Fe₂TiO₅ (space group C2/c); r2SCAN with the gap of HSE06, with independent particles; film extinction coefficient at 193 nm: 1.38; film refractive index at 193 nm: 2.00; thickness for OD 3 at 193 nm: 77 nm
Mg₂CdBi₂ (space group P3m1); r2SCAN+rVV10, with independent particles; film extinction coefficient at 193 nm: 2.05; film refractive index at 193 nm: 0.63
Co₂(SeO₃)F₂ (space group Pnma); r2SCAN+U with the gap of HSE06, with independent particles; film extinction coefficient at 193 nm: 0.42; film refractive index at 193 nm: 2.38
ScC (space group Pnma); r2SCAN, with independent particles; film extinction coefficient at 193 nm: 2.03; film refractive index at 193 nm: 2.18; thickness for OD 3 at 193 nm: 52 nm
HfTa₂C₃ (space group P3̄m1); r2SCAN, with independent particles; film extinction coefficient at 193 nm: 2.10; film refractive index at 193 nm: 2.11
Sr₃Au₁₁ (space group Immm); r2SCAN, with independent particles; film extinction coefficient at 193 nm: 1.35; film refractive index at 193 nm: 1.19
Ca4LaTe5 (space group I4/m); r2SCAN+rVV10, with independent particles; film extinction coefficient at 193 nm: 1.94; film refractive index at 193 nm: 1.89
Na2GeO3 (space group Cmc21); r2SCAN with the gap of HSE06, with independent particles; film extinction coefficient at 193 nm: 0.26; film refractive index at 193 nm: 1.87
AuTl₃Bi (space group C2/m); r2SCAN, with independent particles; film extinction coefficient at 193 nm: 1.70; film refractive index at 193 nm: 0.74; thickness for OD 3 at 193 nm: 68 nm
Sc₁₂Ni₆Al (space group Im3̄); r2SCAN, with independent particles; film extinction coefficient at 193 nm: 1.80; film refractive index at 193 nm: 1.07; thickness for OD 3 at 193 nm: 62 nm
Zn₂VO₄ (space group Imma); r2SCAN with the gap of HSE06, with independent particles; film extinction coefficient at 193 nm: 0.61; film refractive index at 193 nm: 2.16
Bi-II; r2SCAN, with independent particles; film extinction coefficient at 193 nm: 1.80; film refractive index at 193 nm: 0.91